Simulation summary

| crystal | space group | case | theory | remark | result |
|---|---|---|---|---|---|
| L12 AuCu₃ (311) | No. 221 | 5.6 Å thick | hybrid DFT (HSE06) | doubtful | N(E) within ~0.2 eV of EF 0.286 states/eV per atom |
| SrLa2 | I4/mmm | (110) surface, 13.2 Å film | WC | doubtful | N(E) within ~0.2 eV of EF 1.624 states/eV per atom |
| Ti₂Rh | No. 63 | - | r²SCAN+D3(BJ)-ATM | - | N(E) within ~0.2 eV of EF 0.832 states/eV per atom |
| TaV₅W₆ (001) | No. 71 | 6.5 Å thick | DFT (r2SCAN) | - | N(E) within ~0.2 eV of EF 1.050 states/eV per atom |
| Ba₅Ca (10-10) | No. 189 | 12.8 Å thick | r²SCAN+SOC | doubtful: the cells may differ in a second way, such as a distortion that only some of them made, so their differences needn't come from the stated change | N(E) within ~0.2 eV of EF 1.659 states/eV per atom |
| ordered Hf₁.₅Zr₀.₅CN (11-20) | No. 160 | 6.5 Å thick | DFT (r2SCAN) | - | N(E) within ~0.2 eV of EF 0.488 states/eV per atom |
| ZrMoN | No. 129 | - | DFT (PBEsol) | - | N(E) within ~0.2 eV of EF 0.443 states/eV per atom; Hill-averaged shear modulus GH 144.8 GPa; VRH Young's modulus 367.1 GPa; elastic stiffness c11 466.3 GPa; elastic stiffness c12 163.8 GPa; elastic stiffness c13 155.8 GPa |
| MgRuRhSi (110) | No. 216 | 12.6 Å thick | hybrid DFT (HSE06) | doubtful | N(E) within ~0.2 eV of EF 0.293 states/eV per atom |
| Y5HfN6 | C2/m | (010) surface, 15.2 Å film | HSE12s | - | N(E) within ~0.2 eV of EF 0.217 states/eV per atom |
| Nb₄W₂Mo₃ | No. 164 | - | DFT (r2SCAN) | - | N(E) within ~0.2 eV of EF 0.509 states/eV per atom |
| V2Pd3 | Cmcm | (001) surface, 6.5 Å film | DFT (r2SCAN) | - | N(E) within ~0.2 eV of EF 0.873 states/eV per atom; spin polarization near EF 30.90 %; largest local spin magnetic moment μ_spin 2.264 μB |
| HfTaSe₂Te₂ | No. 10 | atomically thin sheet, number of layers: 3 | DFT-LDA | - | N(E) within ~0.2 eV of EF 0.473 states/eV per atom |
| Zr2PdSi2 | Immm | (100) surface, 3.8 Å film | r²SCAN+SOC | - | N(E) within ~0.2 eV of EF 0.908 states/eV per atom |
| HfAuN | Pmmn | (100) surface, 9.2 Å film | r²SCAN+SOC | - | N(E) within ~0.2 eV of EF 0.210 states/eV per atom |
| Ba₅Sr₄Mg (101) | No. 123 | 17.2 Å thick | BEEF-vdW | - | N(E) within ~0.2 eV of EF 1.680 states/eV per atom |
| Ti2As | I4/mmm | (001) surface, 7.0 Å film | DFT-LDA | - | N(E) within ~0.2 eV of EF 1.310 states/eV per atom |
| La6ZnBi2 | P-62m | - | HISS | - | N(E) within ~0.2 eV of EF 1.099 states/eV per atom |
| Ti₃Co₂Cu (11-20) | No. 164 | 8.4 Å thick | DFT (r2SCAN) | doubtful | N(E) within ~0.2 eV of EF 0.754 states/eV per atom; spin polarization near EF -6.87 %; largest local spin magnetic moment μ_spin 1.479 μB |
| La2Au4Ag3 | - | (001) film, about 7 Å thick (on the ordered crystal's own axes), with Zn for the outermost Au | DFT-LDA | - | N(E) within ~0.2 eV of EF 0.828 states/eV per atom |
| Sc2CoIn | P4/mmm | (110) surface, 6.7 Å film | DFT (r2SCAN) | - | N(E) within ~0.2 eV of EF 0.622 states/eV per atom; spin polarization near EF 2.64 %; largest local spin magnetic moment μ_spin 1.611 μB |
| Sc₅AsSe₅ (100) | No. 12 | 17.1 Å thick | HSE12s | - | N(E) within ~0.2 eV of EF 0.349 states/eV per atom |
| HfPt₂Cu | - | film with its surfaces parallel to the (100) planes, thickness ≈ 8 Å, indexed as {110} in the underlying tetragonal cell, Li substituted for the outermost Cu | DFT (PBEsol) | - | N(E) within ~0.2 eV of EF 0.749 states/eV per atom |
| BaPdCuSb₂ | No. 129 | - | DFT (PBEsol) | doubtful | N(E) within ~0.2 eV of EF 0.354 states/eV per atom |
| Sr₂IrN₂ (001) | No. 139 | 6.2 Å thick | DFT (PBEsol) | - | N(E) within ~0.2 eV of EF 0.940 states/eV per atom |
| LaYAl₂ | No. 123 | - | DFT (r2SCAN) | - | N(E) within ~0.2 eV of EF 0.403 states/eV per atom; average vF 5.025 10⁵ m/s |
| Zr₄CuGa (101) | No. 124 | 8.1 Å thick | EV93 | - | N(E) within ~0.2 eV of EF 1.091 states/eV per atom |
| PdCu₅ (100) | No. 65 | 3.7 Å thick | DFT (PBEsol) | - | N(E) within ~0.2 eV of EF 0.321 states/eV per atom |
| Zr₃NbN₃ (001) | No. 63 | 9.2 Å thick | r²SCAN+SOC | - | N(E) within ~0.2 eV of EF 0.513 states/eV per atom |
| Mg6Ir2Rh | - | (0001) film, about 8 Å thick (on the ordered crystal's own axes), with Ag for the outermost Mg | hybrid DFT (HSE06) | - | N(E) within ~0.2 eV of EF 0.447 states/eV per atom |
| Nb4SbSe8 | F-43m | (001) surface, 15.8 Å film | hybrid DFT (HSE06) | - | N(E) within ~0.2 eV of EF 0.266 states/eV per atom |
| Pd₈ZnIn₂ | - | film with its surfaces parallel to the (110) planes, film thickness ~12 Å, plane indexed on the ordered lattice, Cd replacing the outermost In atoms | DFT (r2SCAN) | - | N(E) within ~0.2 eV of EF 0.398 states/eV per atom |
| NiCu₂Sn₄ (010) | No. 12 | 10.3 Å thick | HSEsol | - | N(E) within ~0.2 eV of EF 0.306 states/eV per atom |